Calculated properties

ScZr5Zn4 in P4/mmm, Hg substituting for Zn (site 1 of 2), 1 in 16 | GAM (remark: doubtful: it includes the strain energy of another functional's geometry) | substitution energy 0.94 eV
2H-NbS2, fluorine atom occupying a sulfur lattice site, 1 out of 16 | r2SCAN+rVV10 | substitution energy -2.30 eV
InGa2PAs2 in #8, tellurium atom occupying an arsenic lattice site (next to 3 Ga and 1 In), 1 out of 12 | r2SCAN (remark: doubtful) | substitution energy 1.12 eV
HfS3 in #11, scandium atom occupying a hafnium lattice site, 1 out of 8 | PET-OMat-S+D3(BJ) (machine-learned potential) | substitution energy 0.46 eV
monoclinic Na3ScF6, titanium atom occupying a scandium lattice site, 1 out of 4 | BLYP (remark: doubtful: it includes the strain energy of another functional's geometry) | substitution energy 2.50 eV
CaTiF6 in #225, chlorine atom occupying a fluorine lattice site, 1 out of 24 | AM05 (remark: doubtful: it includes the strain energy of another functional's geometry) | substitution energy 2.51 eV
Ca2Au3InGa4 in #115, zinc atom occupying an indium lattice site, 1 out of 4 | r2SCAN | substitution energy 0.05 eV
cubic TiAl3, gallium atom occupying an aluminum lattice site, 1 out of 48 | LDA (remark: doubtful: it includes the strain energy of another functional's geometry) | substitution energy -0.04 eV
AgInSe2 in R-3m, Mg substituting for Ag, 1 in 7 | r2SCAN+SOC (remark: doubtful: it includes the strain energy of another functional's geometry) | substitution energy -2.35 eV
Mg4La2PdAu in Amm2, Cu substituting for Au, 1 in 4 | HSE06 (remark: doubtful: it includes the strain energy of another functional's geometry) | substitution energy 1.37 eV
MoPt2-type WPt2, zirconium atom occupying a tungsten lattice site, 1 out of 9 | mBEEF (remark: doubtful: it includes the strain energy of another functional's geometry) | substitution energy -2.04 eV
Ta5B2Si in #69, indium atom occupying a silicon lattice site, 1 out of 4 | MACE-MPA-0 (machine-learned potential) | substitution energy 3.85 eV
Mg4IrPtSn2 in #187, manganese atom occupying an iridium lattice site, 1 out of 4 | HSE06 (remark: doubtful: it includes the strain energy of another functional's geometry) | substitution energy 2.92 eV
CaZn3Ga in #107, lithium atom occupying a gallium lattice site, 1 out of 5 | PBEsol | substitution energy 0.92 eV
Ta4V9 in #166, chromium atom occupying a vanadium lattice site (6-fold site), 1 out of 36 | SevenNet-0 (machine-learned potential) | substitution energy -0.24 eV
monoclinic Gd2O3, lutetium atom occupying a gadolinium lattice site (site 1 of 3), 1 out of 12 | PBEsol | substitution energy 0.04 eV